First-principles data

* tetragonal Ba3 O6 Zr2 in I4/mmm, no. 139: r2SCAN meta-GGA average volume per atom 17.5 A^3/atom
* tetragonal Ga2 Ge1 Te1 in I-42d, no. 122: HSE06+D3 net magnetization 0.00 μB/atom
* tetragonal Ca2 F1 N1 in I4_1/amd, no. 141: derived from HSE06, and from the study of doping limits (r2SCAN, against HSE06's band edges) Fermi energy range ΔE_F between the two doping limits 1.76 eV
* monoclinic Ag2 Ge1 Hg1 S2 Te2(100) surface in C2, no. 5: r2SCAN meta-GGA ionisation energy 5.02 eV
* triclinic C16 O48 Pb1 Ti7 in P-1, no. 2: r2SCANh net magnetization 0.00 μB/atom
* tetragonal Cu1 F4 Sr1 in I4/mcm, no. 140: r2SCAN+U, with faces that a learned potential relaxed and DFT didn't formation energy of a 5 nm nanoparticle from MLIP-relaxed slabs (no DFT relaxation) -3.009 eV/atom
* Ca2BiF2 in I4/mmm: r2SCAN meta-GGA bulk modulus B_0 55 GPa
* monoclinic Al1 Nb1 O4 in Cm, no. 8: HSE06 hybrid DFT formation energy per atom -2.80 eV/atom
* cubic Au1 Ba1 Ga1(201) surface in P2_13, no. 198: r2SCAN+rVV10 work function Φ 3.08 eV
* tetragonal Ag1 Ga1 Te3 Zn1 in I-42d, no. 122: r2SCAN meta-GGA net magnetization 0.00 μB/atom
* hexagonal Ga2 O8 V3 in P6_3mc, no. 186: r2SCAN meta-GGA largest atom-resolved magnetic moment 1.31 Bohr magnetons, saturation magnetic polarisation J_s 0.00 T, energy of the lowest non-ferromagnetic order relative to the ferromagnetic state -8 meV per magnetic atom
* Zr3SiO8 in I-42m, (001) surface: band alignment (HSE06, as a correction to r2SCAN) (remark: about 0.4 eV less on a face of like energy) HSE06 valence band offset (hole barrier) from InP 3.12 eV
* cubic Gd3 O1 Sn1(110) surface in Pm-3m, no. 221: r2SCAN+rVV10 work function Φ 3.19 eV
* Ag2HgSiS4 in I-42m: r2SCAN meta-GGA average volume per atom 22.4 A^3/atom
* orthorhombic C3 Ni1 U2(001) surface in Pnma, no. 62: r2SCAN meta-GGA (remark: on (001), next to U) r²SCAN transition state energy for dissociative chemisorption of H2 -0.13 eV
* cubic Al3 C1 Zr3 in Fd-3m, no. 227: r2SCAN meta-GGA bulk modulus B_0 135 GPa
* monoclinic O4 Ti1 V2 in C2/m, no. 12: r2SCAN+U average volume per atom 10.6 A^3/atom
* Ga3AlP4 in I-42m: r2SCAN meta-GGA average volume per atom 20.3 A^3/atom
* tetragonal Cd1 Mg1 P4 Si2 in I-42m, no. 121: r2SCAN meta-GGA formation energy per atom -0.32 eV/atom
* hexagonal Al1 Sc2 in P6_3/mmc, no. 194: r2SCAN+rVV10 average volume per atom 21.1 A^3/atom
* ZrTiAs2 in P4/mmm: r2SCAN meta-GGA largest atom-resolved magnetic moment 0.85 Bohr magnetons, saturation magnetic polarisation J_s 0.00 T, magnitude of the spin polarization at the Fermi level 0.00 %, energy of the lowest non-ferromagnetic order relative to the ferromagnetic state -60 meV per magnetic atom
* tetragonal Ag1 Al3 As2 Te2 in P-4m2, no. 115: r2SCAN+rVV10, without spin-orbit coupling, averaged at 300 K, over all directions ⟨m_h*⟩ 0.71 m_e
* CrRh2Te4 in C2/m, (20-1) surface: r2SCAN meta-GGA work function Φ 4.68 eV
* orthorhombic Cu2 S2 Se2 Sn1 Zn1 in Fmm2, no. 42: r2SCAN+rVV10 average volume per atom 21.1 A^3/atom